- tetragonal O4 Sb1 V1 (I41md, No. 109): spin-polarised G0W0 from HSE06 (with PBE+U's spin-orbit coupling added) splitting between majority- and minority-spin CBMs (HSE06-based G0W0, SOC included) 0.27 eV, HSE06+G0W0 band gap with spin-orbit coupling 2.08 eV, HSE06+G0W0+SOC energy of the lowest empty d level relative to the conduction band minimum 1.19 eV